Computed values

Within SevenNet-l3i5 (machine-learned potential), a (110) slab of Heusler VMn2Al (4.1 Å film) is found to have a γ_surf of 2.18 J m-2.

A (100) slab of GaAlAs2 (C2) (14.2 Å film) was studied in DFT (LDA), where its E_vac − E_CBM equals 4.30 eV.

Within r²SCAN+D3(BJ), a neutral Mo vacancy (site 1 of 4) in Mo4S5Te3 (P3m1) (36-atom cell, from the pure elements) is found to have a ΔEf of 4.14 eV.

The H_i⁰ defect in Ga3V3N8 (Pm) (28-atom cell) was studied in DFT-PBEsol, where its maximum atomic displacement in the host lattice equals 0.530 Å.